r2SCAN gives Ba6BiPt3 [P2_1/m] a resistivity–mean free path product along the worst axis of 98.1 ×10⁻¹⁶ Ω m².
r2SCAN predicts that CoGa3Ru2 [P4/mmm] has a resistivity–mean free path product along the worst axis of 16.6 ×10⁻¹⁶ Ω m².
r2SCAN gives N5PY3 [I4/mcm] a resistivity–mean free path product along the worst axis of 22.8 ×10⁻¹⁶ Ω m² and a spin polarization P of the electric current of -57 %.
r2SCAN gives AlPt2 [Pmma] a resistivity–mean free path product along the worst axis of 67.9 ×10⁻¹⁶ Ω m².
r2SCAN gives Hg2U [P6/mmm] a resistivity–mean free path product along the worst axis of 37.5 ×10⁻¹⁶ Ω m².
r2SCAN gives ordered Sc2PSe0.5S0.5 [I-4m2] a resistivity–mean free path product along the worst axis of 23.8 ×10⁻¹⁶ Ω m².
r2SCAN gives AuHf2Ta [P4/mmm] a resistivity–mean free path product along the worst axis of 16.1 ×10⁻¹⁶ Ω m².
r2SCAN predicts that Ca3InSn2 [P4/mmm] has a resistivity–mean free path product along the worst axis of 29.1 ×10⁻¹⁶ Ω m².
r2SCAN predicts that Y4Ir2Au [R-3m] has a resistivity–mean free path product along the worst axis of 17.2 ×10⁻¹⁶ Ω m².
r2SCAN predicts that Ba2CuO2Se [P4/mmm] has a resistivity–mean free path product along the worst axis of 447 ×10⁻¹⁶ Ω m².
r2SCAN predicts that Ba2Ni5Si4 [C2/m] has a resistivity–mean free path product along the worst axis of 46.4 ×10⁻¹⁶ Ω m².
r2SCAN gives Hf4Sc3 [P6_3/m] a resistivity–mean free path product along the worst axis of 22.9 ×10⁻¹⁶ Ω m².
r2SCAN predicts that P4Pd7Tb3 [C2/m] has a resistivity–mean free path product along the worst axis of 37.0 ×10⁻¹⁶ Ω m².
r2SCAN predicts that IrNb6Ta [Cmmm] has a resistivity–mean free path product along the worst axis of 10.9 ×10⁻¹⁶ Ω m².
r2SCAN predicts that AuPt3Zn6 [P2_1/m] has a resistivity–mean free path product along the worst axis of 22.9 ×10⁻¹⁶ Ω m².
r2SCAN gives La2MgCu [P4/mmm] a resistivity–mean free path product along the worst axis of 16.2 ×10⁻¹⁶ Ω m².
r2SCAN gives RuTi5 [P6_3/mmc] a resistivity–mean free path product along the worst axis of 21.1 ×10⁻¹⁶ Ω m² and a spin polarization P of the electric current of -14 %.
r2SCAN gives Al3LaO12Sr3Ta [Cmmm] a resistivity–mean free path product along the worst axis of 57.9 ×10⁻¹⁶ Ω m² and a spin polarization P of the electric current of -81 %.
r2SCAN gives PrNiC2 [Amm2] a resistivity–mean free path product along the worst axis of 33.2 ×10⁻¹⁶ Ω m².
r2SCAN predicts that CaZn6Ge2 [P4/mmm] has a resistivity–mean free path product along the worst axis of 16.0 ×10⁻¹⁶ Ω m².
r2SCAN gives ordered Sr0.5Ca0.5Ga [Cmcm] a resistivity–mean free path product along the worst axis of 47.0 ×10⁻¹⁶ Ω m².
r2SCAN predicts that ZrTi3Au4 [P4mm] has a resistivity–mean free path product along the worst axis of 25.8 ×10⁻¹⁶ Ω m².
r2SCAN predicts that Nb4ZnInC2 [P-6m2] has a resistivity–mean free path product along the worst axis of 28.0 ×10⁻¹⁶ Ω m².
r2SCAN predicts that Au3Ca2Ge2In4 [Cmmm] has a resistivity–mean free path product along the worst axis of 28.4 ×10⁻¹⁶ Ω m².
r2SCAN gives NiS2Ti6 [P-62m] a resistivity–mean free path product along the worst axis of 80.3 ×10⁻¹⁶ Ω m².
r2SCAN predicts that C14 Co2Ta [P6_3/mmc] has a resistivity–mean free path product along the worst axis of 14.5 ×10⁻¹⁶ Ω m² and a spin polarization P of the electric current of 16 %.
r2SCAN predicts that LaMg6Y [R-3m] has a resistivity–mean free path product along the worst axis of 20.2 ×10⁻¹⁶ Ω m².
r2SCAN gives ordered Cr2In0.5Ga0.5N [P-6m2] a resistivity–mean free path product along the worst axis of 63.4 ×10⁻¹⁶ Ω m².
r2SCAN gives HoNi4P2 [P4_2/mnm] a resistivity–mean free path product along the worst axis of 19.7 ×10⁻¹⁶ Ω m².
r2SCAN predicts that CuPd5Sc6 [Immm] has a resistivity–mean free path product along the worst axis of 10.6 ×10⁻¹⁶ Ω m².
r2SCAN predicts that AlMg2Pt2 [Immm] has a resistivity–mean free path product along the worst axis of 20.8 ×10⁻¹⁶ Ω m².
r2SCAN gives Cu2PdPt2 [Cmmm] a resistivity–mean free path product along the worst axis of 13.4 ×10⁻¹⁶ Ω m².